compound; system; method; remark; result
otherwise hydrogen-covered silicon (110) face; band of the Si-H stretch of SiH bonded to three Si (one mode per cell) at the reacting site after the step SiH3* → SiH* + H2(g) (at two bonded surface atoms (Ge-SiH3 and Ge-H)), 1.3 nm² supercell; DFT-PBEsol; "not checked against measurements; the product may have lower forms; rough, from few k-points"; in-plane IR intensity per cell (x + y) 54 km/mol
a-SiO₂ terminated by OH at an areal density of 4.1 nm⁻²; "band of the C-C stretch of CH3 bonded to C (mixed with the wag of CH2 bonded to C and Si; one mode per cell) at the reacting site after the step O-H* + Si(nPr)(OMe)3 → O-Si(nPr)(OMe)2* + MeOH, 1.5 nm² supercell"; rev-vdW-DF2; "not checked against measurements; one small patch, and a learned potential made the glass; the product may have lower forms"; I_IR per cell (E ⊥ surface) 0.2 km/mol